ordered Mg0.5Cd0.5SnO3 (R3); r2SCAN meta-GGA; CBM effective mass 0.24 m0
LiPS3 (C2/m); rev-vdW-DF2; CBM effective mass 1.79 m0
TlCl (Cmcm), ε_biax = +0.5% in the (100) plane; GGA-PBEsol (remark: doubtful); CBM effective mass 0.29 m0; vs measured: unstrained TlCl (phase not stated): electron mass = 0.551 m_e (polaron mass, at 5 K or lower, cyclotron resonance)
SnSiO4 (F-43m); DFT-LDA; CBM effective mass 0.51 m0
Si2GeO6 (C222); PW91; CBM effective mass 0.54 m0
B6N5P (Cm), (010) in-plane biaxial strain of +2%, no out-of-plane cell relaxation; GFN1-xTB (tight binding) (remark: doubtful); CBM effective mass 3.72 m0
Ga4ScBN6 (P3m1); DFT-LDA; CBM effective mass 0.25 m0
As4P3Cl3 (Pc), (001) in-plane biaxial strain of +2.25%, no out-of-plane cell relaxation; PBE+D3(BJ); CBM effective mass 0.53 m0
BiCdO2Cl (P2_1/m); PBE+D3(BJ); CBM effective mass 0.67 m0
HgCd5S6 (Cm); GGA-PBE; CBM effective mass 0.09 m0
cubic perovskite SnSrO3; TPSS; CBM effective mass 0.20 m0
TaAlSn2O6 (P4/mmm); GGA-PBE (remark: doubtful); CBM effective mass 0.43 m0
AgLiNb2O6 (R3); GGA-PBE (remark: doubtful); CBM effective mass 1.69 m0
ordered Cd0.5Mg0.5S0.5Se0.5 (P3m1), ε = +1.5% along [1-100], all other strain components zero; GGA-PBE; CBM effective mass 0.15 m0
Cd4SeS3 (P-43m); GGA-PBEsol; CBM effective mass 0.09 m0
ordered K0.5Li0.5HTe (Pm); optB88-vdW; CBM effective mass 0.52 m0